Calculated properties

crystal, symmetry, case, method, remark, integrated spin magnetization in the atom's Voronoi volume [electrons]
diamond cubic Si, Fd-3m, "Pt on Si's site, charge +1, spin 1/2, about C3v symmetry, nucleus: Pt with 4 Si at 2.36 to 2.37 Å, part of the defect, 2.37 Å from the atom with the most spin", DD-PBE0 on HSE06 geometries, -, 0.187
4H-SiC, P6_3mc, "silicon–carbon divacancy, 4H polytype, charge +1, spin 3/2, on the hexagonal site of C and the hexagonal site of Si, about C3v symmetry, nucleus: C with 4 Si at 1.88 to 1.89 Å, 2.91 Å from the atom with the most spin, mean of 6 alike", r2SCAN on HSE06 geometries, a state with opposed spins is lower; not HSE06's ground state, 0.046